Zn-Te bond breaking by acid hydrolysis (H$_{3}$O⁺, aqueous) in the Zn(OH)(H$_{2}$O)$_{2}$-TeH cluster model of ZnTe, 3 further explicit waters, etchant at 1 mol/L, hydrolysis | PBE0-D3(BJ)/SMD//B3LYP-D4 (remark: this method missed its lab check; the metal has fewer neighbors than in many solids, so may react far more easily than its film; the metal may hold too few waters; ωB97M-V's barriers on metals are below measured ones) | Gibbs energy of activation at 25 °C taken as the largest increase from the reactants or any preceding minimum 50.2 kJ mol⁻¹ | log10 of the Eyring rate constant per bond (s⁻¹) at 25 °C and 1 M etchant 4.0